Calculated properties

* GaAl2BAs4 [Pmm2]: GFN1-xTB (tight binding) lowest optical phonon at the zone centre (negative if imaginary) 41.18 cm⁻¹